At the HSE06 hybrid DFT level, trigonal BeZn5S4Se2 (P3m1) shows a calculated band gap of 3.0 eV.

At the mBEEF level, tetragonal Ba2CuAuO4 (P4/mmm) shows a volume of 17 Å³/atom.

At the r2SCAN+D3(BJ) level, RuO4 (I-42m) (at 1.5 GPa) (remark: without LO-TO splitting) shows a top optical phonon of 968 cm-1.

According to HSE06+D3(BJ), orthorhombic Zn2Cl3Br (Pmm2) (remark: without LO-TO splitting) has a top optical phonon of 307 cm-1.

According to r2SCAN+D3(BJ), orthorhombic MgAgAsO4 (Cmcm) (remark: doubtful) has a hole mass (harmonic mean over directions) of 2.413 m_e.

At the MACE-MPA-0 (machine-learned potential) level, triclinic TaNbW2Mo8 (P-1) (-1.2% (100) biaxial strain) shows a lowest optical phonon at the zone centre (negative if imaginary) of 128.6 cm⁻¹.

According to HSE06 hybrid DFT, hexagonal CaMoN2 (P63/mmc) has a mean electron mass of 0.41 m_e.

According to DFT (PBEsol), monoclinic NaLiZnSeS (Cm) has a bulk modulus of 39 GPa.

According to r2SCAN meta-GGA, monoclinic CuAgGe2N2O2 (Pm) has a lowest optical phonon at the zone centre (negative if imaginary) of 63.42 cm⁻¹.

According to rVV10, orthorhombic Sn2STe (Pmn21) has an energy of formation of -0.4 eV/atom.

At the DFT (PBEsol) level, BaPdTe2O6 (C2/c) shows a lowest optical phonon at the zone centre (negative if imaginary) of 34.68 cm⁻¹, a mean electronic relative permittivity of 4.553 and a long-wavelength refractive index (mean over directions) of 2.134.

According to r2SCAN meta-GGA, trigonal NaLiZrF6 (P312) has an energy of formation of -3.6 eV/atom.

According to MACE-MPA-0 (machine-learned potential), cubic V2MoFe (F-43m) has a longitudinal speed of sound in a polycrystal of 6.430 km/s, a transverse speed of sound in a polycrystal of 2.854 km/s and an elastic Debye temperature of 402.9 K.

At the AM05 level, monoclinic SrMgO4 (C2) shows a mean electron mass of 1.37 m_e.

At the r2SCAN meta-GGA level, tetragonal In4BiSb2Se (I-42m) (+1% (100) biaxial strain) shows a lattice constant c of 13.30 Å, a density of 5.688 g/cm³, a mean distance to the nearest neighbour of 2.829 Å, a shortest distance from Se to its first shell of neighbours of 2.793 Å, a longest distance from Se to its first shell of neighbours of 2.793 Å and a strain normal to the (100) plane of -1.283 %.

According to DFT (PBEsol), Hf2TiMnAl3 (P6mm) has a calculated band gap of 0.0 eV.

According to r2SCAN+rVV10, Zn4TaNbN6 (C2) has a volume of 12 Å³/atom.

At the HSE06 hybrid DFT level, monoclinic Ti4MoWAl6 (C2/m) (remark: without LO-TO splitting) shows a top optical phonon of 357 cm-1.

According to PET-MAD-S 1.6 (machine-learned potential), orthorhombic SrCaAu2Zn (Imm2) (+1% uniaxial strain parallel to [001]) has a volume of 25 Å³/atom.

According to r2SCAN meta-GGA, monoclinic In3Al3As2N3Sb (Cm) has a density of states within about 0.4 eV of the Fermi level of 0.092 states/eV per atom.

According to r2SCAN meta-GGA, HfZrSiP (R3m) has a resistivity from phonons at 300 K (in the basal plane) of 105.0 μΩ cm, a resistivity from phonons at 300 K (along c) of 158.3 μΩ cm, an electron-phonon coupling constant λ of 1.085 and an electrons' mean free path at 300 K of 1.688 nm.

According to DFT (PBEsol), tetragonal Sr2MgBN3 (P4/mmm) (remark: doubtful) has a mean electronic relative permittivity of 6.870 and a long-wavelength refractive index (mean over directions) of 2.621.

According to HSE06 hybrid DFT, rhombohedral Mg2HgZn2S5 (R3m) has a lowest optical phonon at the zone centre (negative if imaginary) of 28.54 cm⁻¹.

At the vdW-DF3-opt1 level, trigonal Ta2TiMoP4 (P3m1) shows a density of states within about 0.2 eV of the Fermi level of 0.348 states/eV per atom.